RPBE run on Si diffusion along the Σ11 (332)[1-10] symmetric tilt grain boundary in bcc W (remark: the same calculation in r2SCAN missed its lab check) finished: migration energy of the substitutional silicon–tungsten vacancy complex along [1-10] = 2.19 eV, migration energy of the substitutional silicon–tungsten vacancy complex along [11-3] = 1.78 eV, Si interstitial(cy) migration barrier along [1-10] = 3.44 eV, Si interstitial(cy) migration barrier along [11-3] = 2.03 eV